Computed values

DFT (PBE) gives InSn5 (space group F222) an energy of formation of 0.04 eV/atom. PBE+D3(BJ) gives Cl6LuSc (space group R3) an energy of formation of -2.32 eV/atom. DFT (PBE) predicts that Cu5Ni4Sn3 (space group P3m1) has an energy of formation of -0.03 eV/atom. AM05 predicts that NiRu2Zn (space group P4/mmm) has an energy of formation of 0.21 eV/atom. PBE+U predicts that EuS4Y2 (space group I-42d) has an energy of formation of -2.36 eV/atom. DFT (LDA) gives SiN2O7 (space group P63/m) an energy of formation of -0.80 eV/atom. DFT (LDA) predicts that CdGa5 (space group P-6m2) has an energy of formation of 0.08 eV/atom. DFT (r2SCAN) predicts that Ge3Pb (space group P3m1) has an energy of formation of 0.20 eV/atom. vdW-DF gives InNaO8W2 (space group P2/c) (P2/c atomic arrangement with 0% mixed pairs) (remark: doubtful: it includes the strain energy of another functional's geometry) an energy of formation of -2.18 eV/atom. MACE-MPA-0 (machine-learned potential) predicts that Cd4S3SnTe2 (space group I4mm) has an energy of formation of -0.39 eV/atom. PBE+U predicts that Gd2NiP2Pt (space group Pmc21) has an energy of formation of -1.25 eV/atom. PBE+D3 gives CdSe5Zn4 (space group I-4m2) (remark: doubtful: it includes the strain energy of another functional's geometry) an energy of formation of -0.68 eV/atom.